Task: estimate the DFT (PBEsol) result for rhombohedral SbGaPAs (No. 160).
Answer: density 4.647 g/cm³, mean distance to the nearest neighbour 2.464 Å, lattice constant a 3.907 Å, lattice constant c 24.11 Å and mean distance from the Sb site to its 4 nearest neighbours 2.837 Å

Task: estimate the DFT (PBEsol) result for cubic KBaZrNbO6 (No. 216) (+0.8% biaxial strain in the (001) plane).
Answer: density 5.470 g/cm³, mean distance to the nearest neighbour 2.188 Å, shortest distance from Ba to its first shell of neighbours 2.899 Å, longest distance from Ba to its first shell of neighbours 2.916 Å and strain normal to the (001) plane -0.364 %

Q: What does PBE+D3(BJ) give for AlB2As3 (P-3m1)?
A: The density is 4.678 g/cm³, the mean distance to the nearest neighbour is 2.081 Å, the lattice constant a is 3.359 Å, the lattice constant c is 19.87 Å and the mean distance from the As site to its 3 nearest neighbours is 2.196 Å.

Task: estimate the DFT (r2SCAN) result for orthorhombic ordered InP0.4As0.6 (No. 44).
Answer: density 5.218 g/cm³, mean distance to the nearest neighbour 2.588 Å, lattice constant a 4.265 Å, lattice constant b 21.32 Å, lattice constant c 6.027 Å and mean distance from the In site to its 4 nearest neighbours 2.611 Å

Q: What does DFT (PBEsol) give for trigonal FeMo2 (No. 164) (P-3m1 order with 67% unlike pairs)?
A: The density is 9.842 g/cm³, the mean distance to the nearest neighbour is 2.585 Å, the lattice constant a is 4.288 Å and the lattice constant c is 5.250 Å.

Q: What does DFT (PBEsol) give for tetragonal Ca2NbPbO6 (No. 123)?
A: The density is 5.555 g/cm³, the mean distance to the nearest neighbour is 2.190 Å, the lattice constant a is 4.133 Å, the lattice constant c is 8.334 Å and the mean distance from the Ca site to its 12 nearest neighbours is 2.933 Å.

Q: What does DFT (PBEsol) give for orthorhombic Mn3PtZn4 (No. 65)?
A: The density is 9.767 g/cm³, the mean distance to the nearest neighbour is 2.607 Å, the lattice constant a is 7.222 Å, the lattice constant b is 7.740 Å, the lattice constant c is 3.780 Å and the mean distance from the Pt site to its 12 nearest neighbours is 2.668 Å.

Task: estimate the DFT (r2SCAN) result for ThCr2Si2-type SrPd2Sb2 (I4/mmm).
Answer: density 7.587 g/cm³, mean distance to the nearest neighbour 2.851 Å, lattice constant a 4.649 Å, lattice constant c 11.02 Å and mean distance from the Sb site to its 5 nearest neighbours 2.712 Å
Measurements on SrPd2Sb2 (I4/mmm) find a = 4.588, c = 10.737 Å (high-temperature form, ThCr2Si2 type).